DFT results

Compound  Symmetry  Case  Theory  Remark  Result
Cd6PtAg  Amm2, #38  -  PET-OMat-S (machine-learned potential)  without LO-TO splitting  ω_max(Γ) 154 cm^-1
Ge2Sn3  Imma  -  PBEsol  -  lowest optical phonon frequency at Γ (imaginary shown as negative) 35.57 cm^-1
Au3Li  P4/mmm, #123  -  BEEF-vdW  doubtful  average Fermi velocity 10.04 10⁵ m/s
ordered Sn0.5Ge0.5S0.5Se0.5  R3m, #160  (0001) biaxial strain, ε_∥ = +4.5%, ε_⊥ = 0  HSE06  -  computed E_g (direct) 0.931 eV
ordered LiTe0.5S0.5  Cm, #8  -  r2SCAN  -  cell volume per atom 23.4 Å³ per atom
CdBiP  C2, #5  -  PBEsol  without LO-TO splitting  ω_max(Γ) 408 cm^-1
Mg4MnSe2Te3  Imm2, #44  -  HSEsol  not the ground state  computed band gap E_g 2.40 eV
ordered SnPbS1.5Se0.5  Pmmm, #47  -  PET-OMat-S (machine-learned potential)  -  Debye temperature derived from elastic moduli 217.6 K